We ran HSE06 on interstitial H near the Si(110)/SiO2 interface (depth 2.2 Å in Si (interface 1), bonded to 2 Si in charge state +1 and to 1 Si in charge state -1) (remark: one site in one model; this method missed its lab check) and found that its effective electron correlation energy, U_eff, of the defect in charge state 0 is -0.63 eV.
We ran HISS on V_O near the a-SiO2/a-InGaZnO4 interface (3-coordinated site (all In) in amorphous InGaZnO4, 1.2 Å away from interface 2) (remark: one site in one model; not converged with the cell's size; an unsure charge correction; the same calculation in HSE06 missed its lab check) and found that its effective electron correlation energy, U_eff, of the defect in charge state -1 is -1.04 eV.